## ordered Cd0.5Zn0.5S in #115, -1.2% biaxial strain in the (001) plane
HSE06@PBE results
theoretical E_gap: 2.52 eV

## AlAg in #129, on the lattice of TiAg
PBEsol results
theoretical E_gap: 0.00 eV

## Hg2ZnTe3 in #156
r2SCAN+D3(BJ) results
remark: doubtful: the gap is so narrow that the bands may be crossed or inverted
theoretical E_gap: 0.11 eV

## Ga2ScN3 in #119
optB88-vdW results
theoretical E_gap: 1.75 eV

## L11 PtCu in R-3m, at 5 GPa
PBE results
theoretical E_gap: 0.00 eV

## aluminum nitride (AlN), +2% biaxial strain in the (0001) plane
GW (G₀W₀@PBE) results
theoretical E_gap: 5.30 eV
experimental value: unstrained AlN (adamantine, P63mc): band gap 6.2 eV (300 K)

## CuRh in P-3m1
r2SCAN results
theoretical E_gap: 0.00 eV

## matlockite-type CaFCl, -1.5% biaxial strain in the (001) plane
PBEsol results
theoretical E_gap: 5.50 eV